First-principles data

## Mg3Ta2O8 (C2/c, #15), 300 K
r2SCAN results
50% quantile of the κ_L-weighted phonon frequency distribution: 47 cm⁻¹
90% quantile of the κ_L-weighted phonon frequency distribution: 216 cm⁻¹

## IrAsP (P2_1/c, #14)
r2SCAN results
conduction band edge slope dE_c/dT at 300 K with fixed lattice parameters: -0.21 meV/K
fixed-lattice zero-point renormalisation of the conduction band edge: -38 meV
fixed-lattice ΔE_CBM(300 K): -79 meV

## 2H-CuGaO2 (P63/mmc)
r2SCAN results
hole polaron binding energy (Fröhlich model): 176 meV
binding energy E_b of the Frohlich electron polaron: 54 meV

## rooseveltite (BiAsO4)
r2SCAN results
mean Bi on-site force constant: 142 N/m
mean As on-site force constant: 753 N/m
mean O on-site force constant: 240 N/m